Sr6RhSb2 in P-62m, (10-10) surface, 7.5 Å film
functional: HSE06
workfunction: 2.54 eV